Computed values

- surface step RuCl₄* + H* ⟶ RuCl₃* + HCl* on RuSi(110) with the CsCl structure and mixed Ru/Si termination: RPBE//rev-vdW-DF2 (remark: this method puts whole depositions too far uphill) reaction energy (each species adsorbed separately) 0.30 eV
- bare Mo(110) surface, reaction Mo(CO)6 → Mo(CO)5* + CO* at a full inhibitor layer of hexanethiol (bound by HexSH → C6H13* + S* + ½ H2; 2.6 per nm²), supercell area of 1.54 nm²: rev-vdW-DF2//r²SCAN+rVV10 (remark: not checked against measurements; other bonds change too; the inhibitors move aside, over an unknown barrier) reaction energy (from the separated reactants to the adsorbed products) -1.10 eV
- reaction TaH3Cp2* + H* → TaH3(Cp)* + CpH* on Si-terminated TaSi2(10-12): optB88-vdW//rev-vdW-DF2 (remark: this method puts whole depositions too far uphill; the surface itself rearranges) reaction energy (each species adsorbed separately) -1.06 eV
- (2×1)-reconstructed Si₀.₅Ge₀.₅(100) with each dimer atom capped by one H, reaction Si-H* + Hf(NMe2)4 → Si-NMe2* + HfH(NMe2)3 (Hf(NMe2)4 = tetrakis(dimethylamido)hafnium), supercell area of 1.22 nm²: rev-vdW-DF2//r²SCAN+rVV10 (remark: not checked against measurements; one random arrangement of the alloy) reaction energy (from the separated reactants to the separated products) 0.37 eV